Calculated properties

An In atom (bonded to 5 O; 2.80 Å from the defect) at an O vacancy (charge +2; the missing O was bonded to 2 In and 1 Ga; nearest metals In at 2.1 Å, Ga at 2.4 Å, In at 2.8 Å, In at 3.1 Å and In at 3.5 Å) in In-Ga-O in the amorphous phase (In:Ga at. ratio 3:1) was studied in LAK on r2SCAN geometries (remark: such values missed their lab check, which had only other elements; a learned potential made the glass; includes a lasting rearrangement of the glass), where its ¹¹⁵In C_Q equals -337 MHz.

An In atom (bonded to 5 O at 2.05 to 2.22 Å) in In2O3 with an amorphous structure (sample 2, generated by quenching, no defect introduced) was studied in LAK on r2SCAN geometries (remark: such values missed their lab check, which had only other elements; a learned potential made the glass), where its ¹¹⁵In C_Q equals 339 MHz.